Within hybrid DFT (HSE06), a neutral native Sb interstitial in MgLa2Ni3Sb4 (P-4m2, No. 115) (pure-element reservoirs, 30-atom supercell) (remark: doubtful: it includes the strain energy of another functional's geometry) is found to have a defect formation enthalpy ΔHf of 2.9 eV. A neutral B interstitial defect in Ca2Ir3PdGe4 (P-4m2, No. 115) (pure-element reservoirs, 30-atom supercell) was studied in SevenNet-l3i5 (machine-learned potential), where its defect formation enthalpy ΔHf equals 0.5 eV. A neutral Cu monovacancy (14-fold site) in MgCu5Ga2 (P4/mmm, No. 123) (pure-element reservoirs, 32-atom supercell) was studied in DFT (r2SCAN), where its defect formation enthalpy ΔHf equals 0.3 eV. Within r2SCAN+D3(BJ), a neutral S monovacancy (site 3 of 3) in Hf2Zr2S3Se5 (P1, No. 1) (pure-element reservoirs, 24-atom supercell) is found to have a defect formation enthalpy ΔHf of 4.5 eV. Within hybrid DFT (HSE06), a neutral O monovacancy (site 2 of 10) in hilgardite-1A (Ca2H2B5O10Cl) (pure-element reservoirs, 40-atom supercell) (remark: doubtful: it includes the strain energy of another functional's geometry) is found to have a defect formation enthalpy ΔHf of 6.3 eV. A neutral Al monovacancy (site 2 of 3) in Ti2Zn3Al3 (Pmmm, No. 47) (pure-element reservoirs, 32-atom supercell) was studied in AM05 (remark: doubtful: it includes the strain energy of another functional's geometry), where its defect formation enthalpy ΔHf equals 2.3 eV. A neutral Mo-on-Te antisite defect (site 3 of 3) in Mo2STe3 (P-6m2, No. 187) (pure-element reservoirs, 36-atom supercell) was studied in rVV10 (remark: doubtful), where its defect formation enthalpy ΔHf equals 3.6 eV. A neutral In-on-Co antisite defect in Co4InSe8 (F-43m, No. 216) (pure-element reservoirs, 26-atom supercell) was studied in DFT (r2SCAN), where its defect formation enthalpy ΔHf equals -0.1 eV.